Calculated properties

r2SCAN meta-GGA predicts that monoclinic Ag₆Sn₅ (C2/m) has a cell length a of 7.163 Å, a b-axis lattice constant of 11.89 Å and a lattice parameter c of 5.923 Å.

DFT (PBEsol) gives the monoclinic AgCaSr(110) surface (C2/m) (16.1 Å thick film) a density of states within about 0.2 eV of the Fermi energy of 0.725 states/eV per atom.

r2SCAN meta-GGA gives Sn substituting for Al in CaAl2B2O7 (R32) (1 in 8) a total magnetization of the cell of 1 μB and a maximum site-projected spin moment of 0.217 μB.

r2SCAN meta-GGA predicts that a (10-10) film of Pd2AuCuSn4 (about 11 Å thick, with Pb for the outermost Sn) has a density of states within about 0.2 eV of the Fermi energy of 0.461 states/eV per atom.